First-principles data

| formula | space group | theory | lowest ω_opt(Γ) (< 0 if imaginary) [cm⁻¹] |
|---|---|---|---|
| La2Cu2GeSn | P-6m2 | SevenNet-l3i5 (machine-learned potential) | -29.24 |